Calculated properties

| crystal | symmetry | system | functional | average distance between the defect Li and its 4 neighbouring Ge atoms in a supercell of 64 lattice sites sampled at a single k-point [angstrom] |
|---|---|---|---|---|
| diamond-cubic Ge | Fd-3m | interstitial Li, at the measured lattice, charge +1, Td symmetry | PBEsol | 2.537 |